Computed values

Formula & System & Theory & Remark & Result \\
\hline
gas-phase reaction Zn(dmae)2 → Zn(dmae) + dmae & dmae: 2-dimethylaminoethoxo & CCSD(T)//PBE0-D3(BJ) & not checked against measurements & bond-breaking enthalpy at 298 K 443.1 kJ/mol \\
CNH* on Al/Ni-terminated NiAl(110) precovered with 6.4 CN/nm² & periodic surface cell of 0.94 square nanometres & r²SCAN+rVV10//rev-vdW-DF2 & the same calculation in rev-vdW-DF2 missed its lab check on clean surfaces; the layer rearranges into a higher form than its reference, and a lower one may exist & formation energy taking CH4(g), NH3(g) and H2(g) as reference states 2.95 eV; change in adsorption energy relative to the clean surface (positive = weaker binding) 0.83 eV \\
gas-phase bond fission of SnH2(SiH3) yielding SnH(SiH3) + H & - & PBE0-D3(BJ)//ωB97X-D3(BJ) & not checked against measurements & BDE(0 K) 2.12 eV \\
gaseous MgH & name: magnesium monohydride & ωB97M-V//ωB97X-D3(BJ) & not checked against measurements & vertical ionization potential 6.88 eV; ionization energy (adiabatic) 6.85 eV; E(neutral) − E(anion) with both at the neutral equilibrium geometry 0.75 eV; electron affinity E(optimized neutral) − E(optimized anion) 0.84 eV; anion vertical electron detachment energy (VEDE) 0.87 eV \\
gaseous AsOCl3 & name: trichlorooxoarsenic & CCSD(T)//ωB97X-D3(BJ) & not checked against measurements & vertical ionization potential 11.47 eV; ionization energy (adiabatic) 10.74 eV; E(neutral) − E(anion) with both at the neutral equilibrium geometry 1.22 eV; electron affinity E(optimized neutral) − E(optimized anion) 2.64 eV; anion vertical electron detachment energy (VEDE) 3.95 eV \\
regular Hf-O bond near the interface of amorphous HfO2 on monolayer WSe2 & 2.4 Å into the amorphous HfO2 from interface 1, total charge 0, reaction: Hf-O + H2O → Hf-OH + H-O & HSE06+D3(BJ) + transition-state theory with a kT/h prefactor & one path at one site in one model; not checked against measurements & log10 of the ZPE-corrected forward rate constant in s⁻¹ at 125 °C 0.8; log10 of the ZPE-corrected forward rate constant in s⁻¹ at 400 °C 6.0 \\
antipolar orthorhombic (Pbca) Hf0.5Zr0.5O2 & clamped to the polar phase's (001) plane at +3% biaxial strain, in its own lowest orientation, one quasi-random Hf16Zr16O64 cell & r²SCAN+rVV10 & - & effective coordination number (ECN) of Hf 6.8; mean bond length of hafnium atoms 2.157 angstrom; effective coordination number (ECN) of Zr 6.8; mean bond length of zirconium atoms 2.169 angstrom; effective coordination number (ECN) of O 3.4; mean bond length of oxygen atoms 2.160 angstrom \\
Ti in place of one Co atom in the top plane of the ferromagnetic Co(0001) surface & - & r²SCAN+rVV10 on rescaled rev-vdW-DF2 geometries & the same calculation in rev-vdW-DF2 missed its lab check on pure metals & substitution energy of Ti for Co relative to solid Ti and ferromagnetic bulk Co -0.39 eV; impurity segregation energy, E(this site) − E(same site type 4.0 Å deep) -0.13 eV \\